| Formula | System | Theory | d(Cr–N_ring) [Å] | Minimum Cr–OH bond distance [Å] | Longest Cr–OH bond length [Å] | r_min(Cr–O_water) [Å] | max. chromium–water bond length r(Cr–O_w) [Å] |
|---|---|---|---|---|---|---|---|
| [Cr(CH3N5)(OH)2(H2O)3]⁺(aq) | octahedral, quartet, ligand bound by 1 ring N, protonated at ring N; ligand, in any protonation state: 5-aminotetrazolate | B3LYP-D4/C-PCM with no outer waters | 2.058 | 1.881 | 1.895 | 2.080 | 2.110 |